Simulation summary

When CoIrRhV (Pmmm) is calculated with PBEsol+DMFT, the calculated E_gap is 0.00 eV.

When Cs6OSe2 (P-3m1) (at 0.5 GPa) is calculated with RS-DDH, the calculated E_gap is 3.39 eV.

When C18H12P4 (P-1) (at 1 GPa) is calculated with r2SCAN0, the calculated E_gap is 1.80 eV.

When Hf3SSe7Zr (Cm) is calculated with rev-vdW-DF2, the calculated E_gap is 0.26 eV.

When Au5Zn3 (P4/mmm) is calculated with r2SCAN+D4, the calculated E_gap is 0.00 eV.

We ran HSE06 on AgHg2AlS4 (I-42m) and found that its calculated E_gap is 1.60 eV.

We ran rSCAN on In2Rh (Fm-3m) and found that its calculated E_gap is 0.00 eV.

We ran r2SCANh on F6SrZr (R-3) and found that its calculated E_gap is 8.94 eV.